Computed values

the InGaAs (50% In)/In0.1875Al0.0625Ga0.75As interface on InP(001) was studied in HSE06 + spin-orbit coupling, where its conduction band offset (In0.1875Al0.0625Ga0.75As relative to In0.5Ga0.5As) equals 0.133 eV, its valence band offset (In0.5Ga0.5As relative to In0.1875Al0.0625Ga0.75As) equals -0.0723 eV, its calculated band gap of In0.5Ga0.5As equals 0.652 eV and its calculated band gap of In0.1875Al0.0625Ga0.75As equals 0.712 eV.
the ZnCdSe (50% Zn)/Hg0.25Mg0.75S0.3125Se0.6875 interface on InP(001) was studied in HSE06 + spin-orbit coupling, where its conduction band offset (Hg0.25Mg0.75S0.3125Se0.6875 relative to Zn0.5Cd0.5Se) equals 0.126 eV, its valence band offset (Zn0.5Cd0.5Se relative to Hg0.25Mg0.75S0.3125Se0.6875) equals 0.488 eV, its calculated band gap of Zn0.5Cd0.5Se equals 1.75 eV and its calculated band gap of Hg0.25Mg0.75S0.3125Se0.6875 equals 2.36 eV.
the AlAsP (37.5% P)/In0.4375Al0.125Ga0.4375P interface on GaAs(110) was studied in HSE06 + spin-orbit coupling, where its conduction band offset (In0.4375Al0.125Ga0.4375P relative to AlAs0.625P0.375) equals 0.269 eV, its valence band offset (AlAs0.625P0.375 relative to In0.4375Al0.125Ga0.4375P) equals -0.135 eV, its calculated band gap of AlAs0.625P0.375 equals 1.99 eV and its calculated band gap of In0.4375Al0.125Ga0.4375P equals 2.12 eV.
the SrZrO3/La0.5Y0.5LuO3 interface on SrZr0.25Sn0.75O3(001) was studied in a dielectric-dependent hybrid + spin-orbit coupling (remark: this method failed a lab check: barrier for electrons), where its conduction band offset (La0.5Y0.5LuO3 relative to SrZrO3) equals 1.54 eV.
Within HSE06 + spin-orbit coupling, the InAlAs (87.5% In)/AlGaSb (6.25% Al) interface on In0.875Al0.125As(110) is found to have a conduction band offset (Al0.0625Ga0.9375Sb relative to In0.875Al0.125As) of 0.868 eV, a valence band offset (In0.875Al0.125As relative to Al0.0625Ga0.9375Sb) of -0.738 eV, a calculated band gap of In0.875Al0.125As of 0.566 eV and a calculated band gap of Al0.0625Ga0.9375Sb of 0.696 eV.
the AlGaAs (37.5% Al)/InGaP (43.75% In) interface on GaAs(001) was studied in HSE06 + spin-orbit coupling, where its conduction band offset (In0.4375Ga0.5625P relative to Al0.375Ga0.625As) equals -0.114 eV, its valence band offset (Al0.375Ga0.625As relative to In0.4375Ga0.5625P) equals 0.257 eV, its calculated band gap of Al0.375Ga0.625As equals 1.81 eV and its calculated band gap of In0.4375Ga0.5625P equals 1.95 eV.
the HgZnSe (18.75% Hg)/Ge interface on Ge(110) was studied in HSE06 + spin-orbit coupling (remark: this method failed a lab check: barrier for electrons), where its conduction band offset (Ge relative to Hg0.1875Zn0.8125Se) equals 0.190 eV.
Within a dielectric-dependent hybrid + spin-orbit coupling, the KTaO3/SrHfO3 interface on KTaO3(001) (remark: this method failed a lab check: barrier for electrons) is found to have a conduction band offset (SrHfO3 relative to KTaO3) of 2.37 eV.